DFT (r2SCAN) predicts that interstitial H atom in the vicinity of the a-Al2O3/a-Si3N4 interface (amorphous Al2O3 layer, 4.6 Å away from interface 1, bonded to 1 oxygen when the charge is +1 and to 1 aluminum when it is -1) (remark: one site in one model; a metastable level in HSE06; the H stays a proton, with its electrons on the stack's own atoms; its depth differs with its charge; the same calculation in HSE06 missed its lab check) has a thermodynamic transition level ε(+1/0) relative to the valence band maximum of amorphous Si3N4 of 1.95 eV.